Calculated properties

[LDA] trigonal VWSe2Te2 (space group #156) (remark: doubtful: it includes the strain energy of another functional's geometry): formation energy per atom = -0.41 eV atom⁻¹
[HSE06] orthorhombic ordered Al0.75In0.25P0.5As0.5 (space group #25): theoretical smallest valence-to-conduction band gap at the same k-point = 2.027 eV
[HSE06+BSE] tetragonal AlB2N3 (space group #119), +1% biaxial strain in the (001) plane: ground-state direct-exciton binding energy = 0.333 eV, refractive index at 589 nm including excitonic effects = 2.185
[DD-r²SCANH] CsAgI2 (space group P4/nmm): theoretical band-gap energy = 3.55 eV